{"compound": "La3Mn4Ni9B2", "space_group": "P6/mmm", "method": "PBE", "volume [Å³ per atom]": 14.3}
{"compound": "In2GaAlS6", "space_group": "P-6m2", "method": "SevenNet-0 (machine-learned potential)", "volume [Å³ per atom]": 21.6}
{"compound": "GeSi2N4", "space_group": "Pm", "method": "PBE", "volume [Å³ per atom]": 11.3}
{"compound": "OsAgS3", "space_group": "R3c", "system": "+2% biaxial strain in the (0001) plane", "method": "PBE", "lattice constant a [Å]": 6.419, "lattice constant c [Å]": 15.36, "density [g/cm³]": 7.166, "mean distance to the nearest neighbour [Å]": 2.376, "shortest distance from Ag to its first shell of neighbours [Å]": 2.515, "longest distance from Ag to its first shell of neighbours [Å]": 2.654}
{"compound": "Sr2MoVO6", "space_group": "P4/mmm", "method": "SCAN", "calculated band gap [eV]": 0.00}
{"compound": "hexagonal WC", "space_group": "P-6m2", "method": "PET-MAD-S 1.6 (machine-learned potential)", "energy of formation [eV per atom]": -0.22, "measured": "formation enthalpy = -9.1 kcal/mol (hexagonal)"}
{"compound": "Tl2MnGeTe4", "space_group": "I-42m", "method": "PBEsol", "largest spin moment on one atom [μB]": 3.945}
{"compound": "IrSi", "space_group": "P213", "system": "on the lattice of NiSi", "method": "PBEsol", "mean distance to the nearest neighbour [Å]": 2.356, "mean distance from the Ir site to its 7 nearest neighbours [Å]": 2.394}